amorphous Si55B45 oxide
functional: r2SCAN with HSE06's shift
remark: a learned potential made the glass
computed Tauc gap: 8.09 eV
refractive index at 633 nm: 1.476

melt-quenched amorphous indium tungsten oxide (In0.8W0.2O1.8)
functional: r2SCAN+rVV10
remark: a learned potential made the glass
density: 6.841 g/cm³
Young's modulus: 85.9 GPa
mean coordination of the cations: 5.57
mean bond length: 2.098 Å
formation energy: -1.92 eV/atom

melt-quenched amorphous Zn0.47Hf0.24Sn0.23In0.06Ox
functional: r2SCAN
remark: a learned potential made the glass
static dielectric constant: 16.1

amorphous Zn55Ge25W20 oxide
functional: r2SCAN with HSE06's shift
remark: a learned potential made the glass
computed Tauc gap: 4.16 eV
refractive index at 633 nm: 1.907

amorphous Pb50Ba20Bi10Te20 oxide
functional: r2SCAN+rVV10
remark: a learned potential made the glass
density: 7.045 g/cm³
Young's modulus: 31.0 GPa
mean coordination of the cations: 4.45
mean bond length: 2.366 Å
formation energy: -1.56 eV/atom

amorphous Ge5Si5Te70S20
functional: r2SCAN with HSE06's shift
remark: a learned potential made the glass
refractive index at 1550 nm: 4.139

amorphous Si55Al35La10 oxide
functional: r2SCAN
remark: a learned potential made the glass
static dielectric constant: 6.79

melt-quenched amorphous Si0.67Y0.33Ox
functional: r2SCAN
remark: a learned potential made the glass
static dielectric constant: 8.02

melt-quenched amorphous tin indium oxide (In/(Sn+In) = 0.32)
functional: r2SCAN
remark: a learned potential made the glass
static dielectric constant: 15.8

melt-quenched amorphous B0.45Si0.3Y0.25Ox
functional: r2SCAN with HSE06's shift
remark: a learned potential made the glass
computed Tauc gap: 6.65 eV
refractive index at 633 nm: 1.611

amorphous Ba25Pb25Te50 oxide
functional: r2SCAN
remark: a learned potential made the glass
static dielectric constant: 16.0

amorphous Si69Ba31 oxynitride with 50% N
functional: r2SCAN
remark: a learned potential made the glass
static dielectric constant: 10.2

melt-quenched amorphous Si0.7Al0.15B0.1Mg0.05Ox
functional: r2SCAN
remark: a learned potential made the glass
static dielectric constant: 4.16

melt-quenched amorphous La0.41Hf0.38Ta0.21Ox
functional: r2SCAN with HSE06's shift
remark: a learned potential made the glass
computed Tauc gap: 5.24 eV
refractive index at 633 nm: 2.075

melt-quenched amorphous Se0.37Si0.31As0.19Te0.13
functional: r2SCAN+rVV10
remark: a learned potential made the glass
density: 3.758 g/cm³
Young's modulus: 18.4 GPa
mean coordination: 2.82
mean bond length: 2.386 Å
formation energy: -0.188 eV/atom

melt-quenched amorphous Al0.405Mg0.36Si0.235Ox
functional: a learned potential
density: 2.756 g/cm³
number density: 82.11 atoms/nm³
mean coordination of the cations: 4.397

amorphous Ge25Ga20As6Se49
functional: r2SCAN+rVV10
remark: a learned potential made the glass
density: 4.789 g/cm³
Young's modulus: 34.9 GPa
mean coordination: 3.16
mean bond length: 2.471 Å
formation energy: -0.309 eV/atom

melt-quenched amorphous La0.5Ti0.5Ox
functional: r2SCAN+rVV10
remark: a learned potential made the glass
density: 5.228 g/cm³
Young's modulus: 93.5 GPa
mean coordination of the cations: 6.31
mean bond length: 2.258 Å
formation energy: -3.60 eV/atom

amorphous Al55Si45 oxynitride with 15% N
functional: r2SCAN+rVV10
remark: a learned potential made the glass
density: 2.805 g/cm³
Young's modulus: 128 GPa
mean coordination of the cations: 4.20
mean bond length: 1.747 Å
formation energy: -2.75 eV/atom

melt-quenched amorphous Se0.476S0.204Ge0.19As0.13
functional: r2SCAN+D3
remark: a learned potential made the glass
formation energy: -0.138 eV/atom

melt-quenched amorphous germanium-tellurium-selenium (10 at.% Ge, 30 at.% Te and 60 at.% Se)
functional: r2SCAN
remark: a learned potential made the glass
static dielectric constant: 17.1

amorphous Ga28As22Sb5Se45
functional: r2SCAN+rVV10
remark: a learned potential made the glass
density: 4.873 g/cm³
Young's modulus: 34.9 GPa
mean coordination: 3.13
mean bond length: 2.480 Å
formation energy: -0.371 eV/atom

melt-quenched amorphous boron silicon oxynitride (B0.54Si0.46O0.995N0.49)
functional: r2SCAN+rVV10
remark: a learned potential made the glass
density: 2.170 g/cm³
Young's modulus: 80.4 GPa
mean coordination of the cations: 3.43
mean bond length: 1.545 Å
formation energy: -2.07 eV/atom

melt-quenched amorphous germanium-antimony-sulfur (20 at.% Ge, 50 at.% Sb and 30 at.% S)
functional: r2SCAN with HSE06's shift
remark: a learned potential made the glass; this method failed a lab check: Tauc gap, between like materials
computed Tauc gap: 0.271 eV